DFT results

WHgO4 (I4_1/a)
functional: PBEsol
reciprocal of the direction-averaged inverse hole effective mass: 2.124 m₀

IrRu3W4 (Fmm2)
functional: SG4
average volume per atom: 14.6 Å^3/atom